HSE gives Ni10Au2In3Co in Pmmm a magnetic moment of 0.53 μB per atom.
MS-PBEl predicts that Mg4In4Ga in Cm (remark: doubtful: it includes the strain energy of another functional's geometry) has an energy of mixing from Mg8Ga and In8Ga in the I4/mmm structure of -98.78 meV/atom.
HSE predicts that Zn-site Cu in Ca3Ni2Zn2Sb4 in P-3m1 (1 of 6 replaced) has a substitution energy of 0.51 eV.
r²SCAN gives Zn-site Cu (next to 4 Ru and 8 Zn) in RuAg2Zn5 in C2/m (1 of 20 replaced) a density of states within about 0.4 eV of the Fermi level of 0.322 states/eV per atom.
rVV10 predicts that neutral interstitial S in SnPtS2Te2 in Pm (24-atom cell, chemical potentials of the pure elements) has a formation energy of 0.94 eV.
GGA-PBEsol predicts that a neutral Ge vacancy (next to 3 Ge, 3 Nb, 2 Si and 2 Ti) in TiSiNbGe3 in C2 (36-atom cell) has a density of states within about 0.4 eV of the Fermi level of 0.366 states/eV per atom.
r²SCAN+SOC gives Al-site Si in MgZrRhAl in F-43m (1 of 8 replaced) a substitution energy of 0.84 eV.
HSE predicts that Ti6C3N2(110) in C2/m (8.7-Å-thick slab) (remark: doubtful: it includes the strain energy of another functional's geometry) has a surface energy of 2.96 J/m².
SevenNet-0 (machine-learned potential) predicts that Zr2PdSi2 in Immm has a formation energy of -0.94 eV per atom.
r²SCAN+SOC predicts that Ru substituting for Pd (next to 6 Ge, 2 Ni and 2 Pt) in PtPd2Ni5Ge8 in Pm (1 in 4) (remark: doubtful: it includes the strain energy of another functional's geometry) has a substitution energy of 0.21 eV.
r²SCAN predicts that Se-site Cl in Hg3SSe2 in Cmc2_1 (25% Cl-doped) has a lattice constant a of 13.15 Å, a lattice constant b of 7.583 Å, a lattice constant c of 7.104 Å, a mean distance from the doped site to its 4 nearest neighbours of 2.971 Å and a change in volume per atom of 4.062 %.
HSE gives CoPt5(101) in P4/mmm (10.6-Å-thick slab) a theoretical band gap of 0.00 eV.
LDA predicts that the (0001) surface of Mn3Ni in P63/mmc (7.8 Å film) (remark: doubtful: it includes the strain energy of another functional's geometry) has a surface energy of 3.25 J/m².
r²SCAN gives neutral Ta on the Si site (site 1 of 2) in ScSi2TaO8 in I-4 (24-atom cell, chemical potentials of the pure elements) (remark: doubtful) a formation energy of 1.68 eV.
HSE gives Sc5Bi(010) in Cmmm (7.0-Å-thick slab) a work function of 3.77 eV.
optB88-vdW gives a (001) film of Ta3GeSi5 (about 13 Å thick ({0001} on the underlying hexagonal axes), with Pt for the outermost Si) a work function of 5.09 eV.
SCAN0 predicts that a neutral In-on-Ga antisite (site 1 of 2) in InGaAlAs3 in C2 (36-atom cell) has a theoretical widest gap near the Fermi level of 2.192 eV and a theoretical gap between filled and empty levels of 2.192 eV.
LDA gives the (100) face of molybdenum diphosphide (MoP2) in Cmc2_1 (6.2-Å-thick slab) (remark: doubtful: it includes the strain energy of another functional's geometry) a surface energy of 2.70 J/m².
HSEsol gives the (001) face of silver nitrate (AgNO3) in P2_12_12 (15.3-Å-thick slab) an electron affinity of 3.79 eV.
HSE predicts that Pd5Zn2Al in I4/mmm has a theoretical band gap of 0.00 eV.
PBE0 predicts that NaSr2TlCl6 in R3 has a theoretical widest gap near the Fermi level of 6.122 eV and a theoretical gap between filled and empty levels of 6.122 eV.
r²SCAN predicts that Pd3PtGe2 in C2/c has a density of states within about 0.4 eV of the Fermi level of 0.202 states/eV per atom.
r²SCAN predicts that Na substituting for Cd in CdSiP2 in I-42d (1 in 8) has a substitution energy of 1.07 eV.
PET-OMat-S (machine-learned potential) gives Al substituting for Ni in NiZrGeAs in P4/nmm (1 in 8) a substitution energy of 0.21 eV.